We ran DFT (r2SCAN) on Ga₄Al₃N₃As₄ [Imm2, no. 44] (under biaxial strain of +2% in the (010) plane) and found that its maximum first-shell Ga–neighbour separation r_max is 2.399 Å and its strain along the (010) plane normal is -1.166 %.

When In₂GaAs₃ [C2/m, no. 12] (under biaxial strain of +1% in the (001) plane) is calculated with DFT (PBEsol), the maximum first-shell Ga–neighbour separation r_max is 3.269 Å and the strain along the (001) plane normal is -0.571 %.

When Ta5Ga6 [Cmmm] is calculated with DFT (r2SCAN), the maximum first-shell Ga–neighbour separation r_max is 2.915 Å.

When Al₅Ga₃N₈ [C222, no. 21] (+0.75% axial strain in the [100] direction) is calculated with hybrid DFT (HSE06), the maximum first-shell Ga–neighbour separation r_max is 2.095 Å and the mean transverse normal strain is -0.137 %.